Simulation summary

Within PBEsol-1/2, tetragonal SnMg2GeN4 [I-4, no. 82] is found to have a PBEsol-1/2 band gap of 3.42 eV.